DFT results

Fe2Co3Ga (P2/m, #10) | r²SCAN | net magnetic moment 1.67 μB per atom
BaPd4Bi2 (P4_2/mnm, #136), In substitutional on Bi (InBi), 1 in 8 | r²SCAN | lattice constant a 8.576 Å | lattice constant c 4.222 Å | mean distance from the doped site to its 6 nearest neighbours 2.738 Å | change in volume per atom -1.014 %
Pd4Te(110) (P-42_1c, #114), 15.2 Å film | HISS | computed band gap 0.00 eV
Au6CuAgSn6 (R3, #146) | HSEsol | volume 21.9 Å³ per atom
In3GaAl2As5P (Cm) | SCAN+rVV10 (remark: doubtful: it includes the strain energy of another functional's geometry) | energy of mixing from In3GaAl2As6 and In3GaAl2P6 in the Cm structure -0.235 meV/atom
Fe3Co2Pd4Ni3 (Pmm2, #25), neutral Pd on the Co site (PdCo) (next to 2 Co, 4 Fe and 6 Pd), 48-atom cell, from the pure elements | PBEsol | formation energy -0.16 eV
MgCo2P2 (I4/mmm, #139), Ca substitutional on Mg (CaMg), 1 in 5 | PBEsol | density of states within about 0.4 eV of the Fermi level 0.609 states/eV per atom
Ir7Al (Fm-3m, #225), neutral missing Ir atom (VIr) (next to 12 Ir), 32-atom cell | r²SCAN | mean outward shift of the defect site's first shell of neighbours -0.003 Å | largest shift of a host atom 0.004 Å
La2ZrTiO7 (Imma), neutral La-on-Ti antisite, 44-atom cell | PBEsol (remark: doubtful: the moment doesn't fit the electron count, so bands are partly filled on this k-mesh) | net spin moment of the cell 0.693 μB | largest spin moment on one atom 0.129 μB
Pd3NiSb8(0001) (R-3, #148), 11.1 Å film | r²SCAN | mean distance to the nearest neighbour 2.640 Å | distance between the film's outermost nuclei 10.12 Å | shortest distance between two atoms 2.556 Å
BeO (P42/mnm), As substituting for O, 1 in 16 | LC-ωPBE | computed gap between filled and empty levels 7.341 eV | net spin moment of the cell 1 μB | largest spin moment on one atom 0.393 μB
Hf2ZrC2N (P3m1, #156) | PBEsol | computed band gap 0.00 eV
YPt2Pd (P4/mmm, #123) | v2-sregTM | density of states within about 0.4 eV of the Fermi level 0.668 states/eV per atom
GaAl5As5Sb (P3m1, #156), neutral Al on the Ga site (AlGa), 48-atom cell, from the pure elements | PBEsol | formation energy -0.20 eV
Ga3PAsSb (Pm, #6), Sn substitutional on Ga (SnGa) (site 6 of 6), 1 in 12 | PBEsol (remark: doubtful) | substitution energy 1.11 eV
CoNi2Zn (R-3m), (10-10) surface, 4.3 Å film | HSE06 | density of states within about 0.2 eV of the Fermi level 0.288 states/eV per atom | spin polarisation near the Fermi level -8.55 % | largest spin moment on one atom 2.259 μB
TiNb2Ge6 (C222, #21) | HSE06 | density of states within about 0.4 eV of the Fermi level 0.254 states/eV per atom
Ir2In5 (C2/c, #15) | r²SCAN | computed band gap 0.00 eV
Ni3Cu2Al(0001) (P-3m1, #164), 6.2 Å film | r²SCAN | surface energy 2.11 J/m²
LaGa4Al(110) (Cmcm, #63), 4.3 Å film | SG4 | computed band gap 0.00 eV
magnesium orthosilicate (Fddd, #70), In substitutional on Si (InSi), 1 in 4 | r²SCAN+rVV10 | net spin moment of the cell 1 μB | largest spin moment on one atom 0.125 μB
Y4CS3(100) (I4/mmm, #139), 13.4 Å film | vdW-DF3-opt2 (remark: doubtful: it includes the strain energy of another functional's geometry) | surface energy 0.87 J/m²
Ni3Sb(100) (I4/mmm, #139), 9.2 Å film | r²SCAN | surface energy 1.85 J/m²
V6IrNi (Pm-3, #200) | OFR2 | density of states within about 0.4 eV of the Fermi level 1.004 states/eV per atom